Computed values

hybrid DFT (HSE06) run on Zn6Hg4Cd2Te9Se3 (space group Fmm2) (remark: doubtful: it includes the strain energy of another functional's geometry) finished: E_mix (ref. CdHg2Zn3Se6 and CdHg2Zn3Te6, both Pmm2) = 3.233 meV/atom